First-principles data

Formula, Symmetry, Case, Functional, D(E) averaged from about 0.4 eV below to about 0.4 eV above EF [states/eV per atom], Energy relative to the C2/m ordering [meV atom⁻¹]
Y2Ag2MgGa2, P1, ordered P1 structure, GGA-PBEsol, 0.591, 37.86